First-principles data

At the HSE06 level, Sn on Si's site next to a vacancy of Si in diamond cubic Si [Fd-3m] (charge 0, spin 1, about D3d symmetry, nucleus: Si with 3 Si at 2.35 to 2.40 Å and 1 Sn at 2.86 Å, with the most spin, mean of 6 alike) (remark: the ground state is unsure) shows a spin density integrated over the atom's Voronoi cell of 0.195 electrons, a net s-electron spin within the atom's projector augmented-wave sphere of 0.017 electrons and a l = 1 component of the spin population in the atom's PAW sphere of 0.072 electrons.
According to r2SCAN on HSE06 geometries, the carbon vacancy in β-SiC (3C polytype, charge +1, spin 1/2, about Cs symmetry, nucleus: Si with 4 C at 1.88 to 1.89 Å, 3.03 Å from the atom with the most spin, mean of 4 alike) has a spin density integrated over the atom's Voronoi cell of 0.009 electrons.
According to PBEsol on HSE06 geometries, a carbon-on-oxygen substitution next to a nitrogen-on-oxygen substitution in monoclinic HfO2 [P2_1/c] (charge 0, spin 1/2, on the O site with 4 Hf at a mean 2.20 Å and the O site with 3 Hf at a mean 2.08 Å, about C1 symmetry, nucleus: Hf with 6 O at 2.02 to 2.36 Å and 1 C at 2.31 Å, 2.31 Å from the atom with the most spin) (remark: this charge is never the stable one) has a spin density integrated over the atom's Voronoi cell of 0.045 electrons.